We ran DFT (PBEsol) on Sr2Ag2ZrS5 [C2/m] and found that its volume is 21.6 Å³/atom. When GdY2Zn6Al6 [Fmmm, orthorhombic] is calculated with r2SCAN meta-GGA, the volume is 18.2 Å³/atom. We ran DFT (PBEsol) on Ta4MoCr [P4/mmm, tetragonal] and found that its volume is 16.1 Å³/atom. When Sc2RuCo [Fm-3m, cubic] is calculated with DFT (PBEsol), the volume is 15.2 Å³/atom. We ran DFT (PBEsol) on LuPd2Au2 [C2/m, monoclinic] and found that its volume is 17.1 Å³/atom. When Rb7KH2Cl2Br4 [Cm, monoclinic] is calculated with HSE06 hybrid DFT, the volume is 37.2 Å³/atom. When Sc2Si3Ge3 [C2/m] is calculated with HSE06 hybrid DFT, the volume is 17.4 Å³/atom. We ran r2SCAN meta-GGA on Ag2Au6Al [Immm] and found that its volume is 17.1 Å³/atom. When GeSbSe3 [R-3, rhombohedral] is calculated with PET-OMat-S+D3(BJ) (machine-learned potential), the volume is 26.0 Å³/atom. We ran MS1 on Zn2NF [Fddd] and found that its volume is 11.3 Å³/atom. When Ba2Ag4SnAs3 [P-4m2, tetragonal] is calculated with DFT (PBEsol), the volume is 23.3 Å³/atom. When LaRuGe3 [I4mm, tetragonal] is calculated with r2SCAN meta-GGA, the volume is 20.0 Å³/atom. We ran MACE-MPA-0+D3(BJ) (machine-learned potential) on La2FeAlO6 [I4/m, tetragonal] (remark: not the ground state) and found that its volume is 11.6 Å³/atom. When YPdAl [Pnma] is calculated with PET-OMat-S (machine-learned potential), the volume is 20.0 Å³/atom. We ran MACE-MPA-0 (machine-learned potential) on CaHgAs [C2/m] and found that its volume is 26.5 Å³/atom. We ran PET-OMat-S (machine-learned potential) on Sc3CuAl2 [P4/mmm, tetragonal] and found that its volume is 18.7 Å³/atom.